* GeHf3Si2N8 [Pm]: DFT (PBE) effective mass of electrons 0.43 m_0
* InSbSeTe2 [R3m], sheet, 2-layer-thick film: PBE+D3(BJ) effective mass of electrons 0.29 m_0
* Ba4Zr2SnPbO12 [I4/mmm]: DFT (PBE) effective mass of electrons 0.25 m_0
* Na2BiSbO4 [C2]: DFT (PBE) effective mass of electrons 0.44 m_0
* ZnGeO2 [Pm]: DFT (PBEsol) effective mass of electrons 0.43 m_0
* zeta-Nb2O5: DFT (PBEsol) effective mass of electrons 1.21 m_0; vs measured: Nb2O5 (phase not stated): electron mass 3 m_e (density-of-states)
* spinel MgCr2O4: DFT (PBEsol) (remark: not the ground state) effective mass of electrons 1.00 m_0
* KLaTi2O6 [Fm-3m]: WC effective mass of electrons 0.54 m_0
* BN [Fmm2]: DFT-LDA effective mass of electrons 0.47 m_0
* 3R-MoS2, sheet, 3-layer-thick film: PBE+D3(BJ) effective mass of electrons 0.74 m_0
* ordered Mg0.5Zn0.5Sn0.5Ge0.5N2 [P1]: GLLB-SC effective mass of electrons 0.19 m_0
* LaY2NbO7 [Cmcm]: DFT (PBEsol) (remark: doubtful) effective mass of electrons 1.60 m_0
* Ga4AlP4N [Cm]: DFT (PBEsol) effective mass of electrons 0.12 m_0
* ordered GeS0.5Te0.125Se0.375 [Cm]: rev-vdW-DF2 effective mass of electrons 0.30 m_0
* 2H-WSSe: DFT (PBE) effective mass of electrons 0.47 m_0
* Ga2Al2GeO8 [C2/m]: DFT (PBEsol) effective mass of electrons 0.33 m_0
* GaAl5Sb5As [Pm]: DFT (PBEsol) effective mass of electrons 0.07 m_0
* ordered Sn0.5Ge0.5O2 [Pc]: r2SCAN meta-GGA effective mass of electrons 0.47 m_0
* WS2 [P6_3/mmc], sheet, 2-layer-thick film: DFT (PBEsol) effective mass of electrons 0.59 m_0
* CaMg2CdN2I2 [Cmm2]: DFT (PBEsol) effective mass of electrons 0.45 m_0
* Mg4ZnO5 [C2/m]: DFT (PBEsol) effective mass of electrons 0.32 m_0
* rhombohedral BiI3, sheet, 2-layer-thick film: DFT-LDA effective mass of electrons 0.39 m_0
* AlInGa6P4As4 [P1]: DFT (PBEsol) effective mass of electrons 0.07 m_0
* GeSiO4 [Pmn21]: DFT (PBEsol) effective mass of electrons 0.37 m_0